First-principles data

InAlO3 [No. 8] by SevenNet-l3i5 (machine-learned potential) → E_f -2.13 eV atom⁻¹
BaCaMg4As4 [No. 10] by LAK → E_f -1.00 eV atom⁻¹
ZrTaSi2 [No. 25] by PET-OMAD-S (machine-learned potential) (remark: doubtful: it relaxed to a cell whose proportions differ from the given one's by over 8%) → E_f -0.45 eV atom⁻¹
WMnS2Se2 [No. 156] by LDA (remark: doubtful: it includes the strain energy of another functional's geometry) → E_f -0.64 eV atom⁻¹